First-principles data

Crystal, System, Method, Remark, Result
cyclo[C(CCH)CCHCHCHCH]* → cyclo[CCCHCHCHCH]* + CHC* on the Ru(10-15) surface, -, RPBE//rev-vdW-DF2, -, activation energy from the adsorbed reactant 1.30 eV
SiCl2(a) → SiCl(a) + Cl(a) on the Mo(110) facet, -, rev-vdW-DF2, this method missed its lab check; further bonds break past the saddle, activation energy from the adsorbed reactant 0.00 eV; saddle-point energy with respect to the gaseous reactant -3.06 eV
reaction Ti(C6H6)2* → Ti(cyclo[CCHCHCHCHCH])(C6H6)* + H* on Si-terminated C49-TiSi2(021) (axes a < c < b), -, r2SCAN+rVV10//rev-vdW-DF2, the same calculation in rev-vdW-DF2 missed its lab check, activation energy from the adsorbed reactant 0.45 eV; saddle-point energy with respect to the gaseous reactant -0.53 eV
reaction Rh(acac)(CO)2* → Rh(CH3C(O)CHC(CH2)O)(CO)2* + H* on Rh(111) precovered with 6.4 CH3 per nm², "1.57 nm² cell, acac: acetylacetonate", r2SCAN+rVV10//rev-vdW-DF2, "the same calculation in rev-vdW-DF2 missed its lab check on clean surfaces' barriers; the barrier may be too high, as the path starts above the reactants' lowest state; the slab's lower magnetic state isn't used", "activation energy from the adsorbed reactant 1.10 eV; saddle-point energy with respect to the gaseous reactant -1.80 eV; ΔΔE_TS (covered − clean, each vs. gas phase) 1.82 eV"
HCHO(a) → HCO(a) + H(a) on the Pt(111) facet, -, rev-vdW-DF2, this method missed its lab check, activation energy from the adsorbed reactant 0.16 eV; saddle-point energy with respect to the gaseous reactant -0.55 eV
cyclo[C(CH2CH3)(O)CHCHCHCH]* → EtCp* + O* on Ir(211), -, rev-vdW-DF2, this method missed its lab check, activation energy from the adsorbed reactant 1.07 eV
CNH* dissociation to CN* + H* over Si-terminated TiSi(210) (lattice constants b < c < a), -, rev-vdW-DF2, this method missed its lab check, activation energy from the adsorbed reactant 1.05 eV
"reaction CCN(a) → C2(a) + N(a) on PtSi(011), Si termination, b < a < c axis convention", -, rev-vdW-DF2, this method missed its lab check; the surface itself rearranges, activation energy from the adsorbed reactant 3.14 eV